Calculated properties

- low-density a-InGaZnO4 (ρ = 5.24 g/cm³), In atom (bonded to 4 O; to 5 O without the defect; 3.16 Å from the defect) at an O vacancy (charge +2; the missing O was bonded to 3 In and 1 Zn; nearest metals In at 2.4 Å, In at 2.6 Å, Zn at 2.8 Å, In at 3.2 Å and Zn at 3.3 Å): HSE06 on r2SCAN geometries (remark: such values missed their lab check, which had only other elements; a learned potential made the glass; includes a lasting rearrangement of the glass) ¹¹⁵In nuclear quadrupole coupling constant (C_Q) 220 MHz